First-principles data

[r2SCAN meta-GGA] TiP2 (space group C2/m): ΔH_f = -0.70 eV per atom